DFT results

r²SCAN with HSE06 band edges gives W on Sb's site in BaNbSbO6 (space group P-31c) (remark: further charges may be stable) a classical NMP hole-capture barrier (initial charge state 0) of 1.66 eV.

r²SCAN + SOC predicts that Sr3In5 (space group Cmcm) (remark: The undoped crystal's own electrons and holes change the coefficient by 10 μV/K or more up to 10²¹ per cm³ at 300 K, up to 10²¹ at 600 K and up to 10²¹ at 900 K, and the second set's often at heavier doping and lower temperature too. Those values hang on the overlap, and on giving electrons and holes the same relaxation time. r2SCAN can close a real gap. HSE06 gives these bands no gap) has an undoped Seebeck coefficient at 300 K of 5 μV/K.

r²SCAN with HSE06 band edges predicts that Ta_Mo in rubidium molybdenyl iodate (space group No. 33) (in equilibrium with the phases into which the crystal would decompose) has a formation energy ΔE_f with the Fermi level at the center of the bandgap of 0.99 eV.

r²SCAN+rVV10 with HSE06 band edges gives a PbBi2Te4/bismuth tellurobromide van der Waals heterostructure (remark: unreliable, as it has next to no gap; this method failed a lab check: barrier for holes) a VBO (bottom layer − the top layer) of -1.330 eV.

r²SCAN+rVV10 predicts that the 197Au Mössbauer parameters of Au4 Ba1 Bi2 (space group No. 139) has a gold quadrupole splitting Δ of -0.92 mm/s, a V_zz(Au) of -8.60 ×10²¹ V/m² and a η of the EFG at Au of 0.15.

r²SCAN+rVV10 with HSE06 band edges predicts that Bi2GeO5(100) [Cmc21] on tribarium silicate (110) [I4/mcm] (remark: this method missed its lab check) has a CBO (film − the substrate) of -1.77 eV.

r²SCAN + SOC gives Cr1 Mn2 Pt9 (space group No. 123) a magnetocrystalline anisotropy K of -5.50 MJ/m³ and a magneto-crystalline anisotropy energy E_MCA of -2.0 meV per magnetic atom.

r²SCAN + SOC predicts that Fe9 La1 Zr2 (space group No. 166) has an orbital magnetic moment of lanthanum with spins along c of -0.008 Bohr magnetons, an orbital magnetic moment of zirconium with spins along c of -0.023 Bohr magnetons, an orbital contribution to the La magnetic moment with spins oriented along the a axis of -0.013 Bohr magnetons and an orbital contribution to the Zr magnetic moment with spins oriented along the a axis of -0.022 Bohr magnetons.

r²SCAN predicts that the 197Au Mössbauer parameters of Au2 Nb1 Zn1 (space group No. 123) has a gold quadrupole splitting Δ of -0.14 mm/s, a V_zz(Au) of -1.28 ×10²¹ V/m² and a η of the EFG at Au of 0.00.

r²SCAN predicts that Au1 Nb1 Ni1 (space group No. 12) has a V_zz(Au) of 3.55 ×10²¹ V/m², a η of the EFG at Au of 0.63, a magnitude of the Au quadrupole coupling constant of 47.0 MHz and a highest ν_NQR(Au) of 25.0 MHz.

r²SCAN predicts that F8 Hg2 Sr1 (space group No. 97) has a Sr RMS displacement per axis at 298 K of 0.123 Å, a Hg RMS displacement per axis at 298 K of 0.126 Å and a F RMS displacement per axis at 298 K of 0.172 Å.

r²SCAN + SOC gives conduction electrons in arsenic triselenide (space group No. 164) (remark: The undoped crystal's own electrons and holes change the coefficient by 10 μV/K or more up to 10¹⁸ per cm³ at 600 K and up to 10¹⁹ at 900 K, and the second set's often at heavier doping and lower temperature too. Those values hang on the gap, and on giving electrons and holes the same relaxation time. r2SCAN usually makes a gap too narrow. HSE06 gives these bands a gap of 0.83 eV) a peak relaxation-time-normalized power factor at 600 K of 49 ×10¹⁰ W/(m K² s) and a peak relaxation-time-normalized power factor at 900 K of 98 ×10¹⁰ W/(m K² s).